Crystal & System & Theory & Upward displacement of the H atom at 1.95 fs [Å] & Upward displacement of the H atom at 4.07 fs [Å] & Upward displacement of the H atom at 6.24 fs [Å] & Upward displacement of the H atom at 10.89 fs [Å] & Upward displacement of the H atom at 17.52 fs [Å] & Upward displacement of the H atom at 27.1 fs [Å] \\
\hline
(110) face of silicon with every top atom singly terminated by hydrogen and a subsequent HCl loading of 1.6 nm⁻² & recoil ejection of H from the surface, H coordinated to 1 Si of the surface and sitting 1.12 Å below the top atom, one run after a 4.086 eV kick straight out along the normal, lateral cell area 1.25 nm², 0 K & r²SCAN molecular dynamics & 0.54 & 1.07 & 1.50 & 2.06 & 2.53 & 3.03 \\